Calculations on FeKAs<sub>2</sub>O<sub>7</sub> in P-1 with r²SCAN+U yield a mean Bader charge (K) of 0.89 e, a mean Bader charge (Fe) of 2.05 e, a mean Bader charge (As) of 2.83 e and a mean Bader charge (O) of -1.23 e. Calculations on NiMgPbO<sub>4</sub> in Imma with r²SCAN+U yield a mean Bader charge (Pb) of 2.10 e, a mean Bader charge (Mg) of 1.75 e, a mean Bader charge (Ni) of 1.32 e and a mean Bader charge (O) of -1.29 e. Calculations on AlInSrTe<sub>4</sub> in P4/nbm with r²SCAN+rVV10 yield a mean Bader charge (Sr) of 1.52 e, a mean Bader charge (In) of 0.85 e, a mean Bader charge (Al) of 1.98 e and a mean Bader charge (Te) of -1.09 e. Calculations on Ga<sub>12</sub>Ag<sub>2</sub>Te<sub>19</sub> in P1 with r²SCAN+rVV10 yield a mean Bader charge (Ag) of 0.23 e, a mean Bader charge (Ga) of 0.68 e and a mean Bader charge (Te) of -0.45 e. With r2SCAN, we obtain for GaLi<sub>3</sub>N<sub>2</sub> in Ia-3 a mean Bader charge (Li) of 0.86 e, a mean Bader charge (Ga) of 1.48 e and a mean Bader charge (N) of -2.02 e. With r2SCAN, we obtain for AlLaO<sub>3</sub> in Cmcm a mean Bader charge (La) of 2.21 e, a mean Bader charge (Al) of 2.55 e and a mean Bader charge (O) of -1.59 e. Calculations on Rh<sub>3</sub>Ni<sub>2</sub>Ca<sub>2</sub>B<sub>4</sub> in Fmmm with r2SCAN yield a mean Bader charge (Ca) of 1.41 e, a mean Bader charge (Ni) of -0.03 e, a mean Bader charge (Rh) of -0.67 e and a mean Bader charge (B) of -0.19 e. Calculations on Ni<sub>9</sub>MnCr<sub>2</sub> in P4/mmm with r2SCAN yield a mean Bader charge (Cr) of 0.84 e, a mean Bader charge (Mn) of 0.68 e and a mean Bader charge (Ni) of -0.26 e. With r2SCAN, we obtain for MgZr2S4 in P2/m a mean Bader charge (Mg) of 1.70 e, a mean Bader charge (Zr) of 1.92 e and a mean Bader charge (S) of -1.38 e. Calculations on C<sub>18</sub>H<sub>12</sub>N<sub>2</sub>NiO<sub>4</sub> in C2/m with r²SCAN+rVV10 yield a mean Bader charge (N) of -1.31 e, a mean Bader charge (H) of 0.09 e, a mean Bader charge (Ni) of 1.33 e, a mean Bader charge (C) of 0.29 e and a mean Bader charge (O) of -1.25 e. Calculations on KCd2GaO4 in I-42m with r2SCAN yield a mean Bader charge (K) of 0.82 e, a mean Bader charge (Cd) of 1.23 e, a mean Bader charge (Ga) of 1.88 e and a mean Bader charge (O) of -1.29 e. Calculations on Er<sub>2</sub>BaS<sub>4</sub> in Pnma with r2SCAN yield a mean Bader charge (Ba) of 1.49 e, a mean Bader charge (Er) of 1.99 e and a mean Bader charge (S) of -1.37 e. With r2SCAN, we obtain for Nb<sub>2</sub>BaCs<sub>2</sub>O<sub>7</sub> in C2/m a mean Bader charge (Cs) of 0.85 e, a mean Bader charge (Ba) of 1.59 e, a mean Bader charge (Nb) of 2.81 e and a mean Bader charge (O) of -1.27 e. With r2SCAN, we obtain for Sn<sub>6</sub>RhLa<sub>2</sub> in Amm2 a mean Bader charge (La) of 1.46 e, a mean Bader charge (Rh) of -1.13 e and a mean Bader charge (Sn) of -0.30 e. Calculations on TiCaN<sub>2</sub> in Pna2<sub>1</sub> with r2SCAN yield a mean Bader charge (Ca) of 1.48 e, a mean Bader charge (Ti) of 2.00 e and a mean Bader charge (N) of -1.74 e. Calculations on MnCrNb<sub>2</sub> in P4/mmm with r2SCAN yield a mean Bader charge (Nb) of 0.53 e, a mean Bader charge (Cr) of -0.30 e and a mean Bader charge (Mn) of -0.77 e. Calculations on LaCu9Zn2 in I41/amd with r2SCAN yield a mean Bader charge (La) of 1.57 e, a mean Bader charge (Cu) of -0.19 e and a mean Bader charge (Zn) of 0.07 e. With r2SCAN, we obtain for Ni<sub>5</sub>Ce<sub>2</sub>B<sub>4</sub> in C2/m a mean Bader charge (Ce) of 1.51 e, a mean Bader charge (Ni) of -0.21 e and a mean Bader charge (B) of -0.49 e. Calculations on Ag<sub>2</sub>La<sub>5</sub> in C2/c with r2SCAN yield a mean Bader charge (La) of 0.75 e and a mean Bader charge (Ag) of -1.86 e. Calculations on Fe<sub>5</sub>Mo in F-43m with r2SCAN yield a mean Bader charge (Mo) of 0.44 e and a mean Bader charge (Fe) of -0.09 e. With r2SCAN, we obtain for Ga<sub>7</sub>In<sub>3</sub> in C2/m a mean Bader charge (In) of 0.18 e and a mean Bader charge (Ga) of -0.08 e. With r²SCAN+rVV10, we obtain for TaS<sub>4</sub> in C2/c a mean Bader charge (Ta) of 1.83 e and a mean Bader charge (S) of -0.46 e. Calculations on AuPd<sub>2</sub>Sr in R-3m with r2SCAN yield a mean Bader charge (Sr) of 1.39 e, a mean Bader charge (Pd) of -0.43 e and a mean Bader charge (Au) of -0.53 e. Calculations on NpNiKSe<sub>3</sub> in P2<sub>1</sub>/m with r²SCAN+rVV10 yield a mean Bader charge (K) of 0.82 e, a mean Bader charge (Ni) of 0.43 e, a mean Bader charge (Np) of 1.82 e and a mean Bader charge (Se) of -1.02 e. Calculations on Zn<sub>16</sub>Cu<sub>7</sub>Hf<sub>6</sub> in Fm-3m with r2SCAN yield a mean Bader charge (Hf) of 1.29 e, a mean Bader charge (Cu) of -0.52 e and a mean Bader charge (Zn) of -0.26 e. With r2SCAN, we obtain for Au<sub>4</sub>MgY<sub>5</sub> in P4/mmm a mean Bader charge (Y) of 1.61 e, a mean Bader charge (Mg) of -0.59 e and a mean Bader charge (Au) of -1.87 e. With r²SCAN+rVV10, we obtain for CaLi<sub>2</sub>Cs<sub>2</sub>I<sub>6</sub> in C2/m a mean Bader charge (Cs) of 0.85 e, a mean Bader charge (Li) of 0.89 e, a mean Bader charge (Ca) of 1.53 e and a mean Bader charge (I) of -0.83 e. Calculations on Bi<sub>2</sub>Mg in I4/mmm with r²SCAN+rVV10 yield a mean Bader charge (Mg) of 1.53 e and a mean Bader charge (Bi) of -0.77 e. With r²SCAN+rVV10, we obtain for γ-NaAsSe2 in Pc a mean Bader charge (Na) of 0.85 e, a mean Bader charge (As) of 0.56 e and a mean Bader charge (Se) of -0.70 e. With r²SCAN+U+rVV10, we obtain for Cs2GaTiBr6 in Immm a mean Bader charge (Cs) of 0.87 e, a mean Bader charge (Ga) of 0.72 e, a mean Bader charge (Ti) of 1.78 e and a mean Bader charge (Br) of -0.71 e. With r2SCAN, we obtain for ZnHgGeS<sub>4</sub> in I-4 a mean Bader charge (Hg) of 0.59 e, a mean Bader charge (Zn) of 0.96 e, a mean Bader charge (Ge) of 1.42 e and a mean Bader charge (S) of -0.74 e. With r2SCAN, we obtain for RaF<sub>4</sub> in R-3m a mean Bader charge (Ra) of 1.80 e and a mean Bader charge (F) of -0.45 e.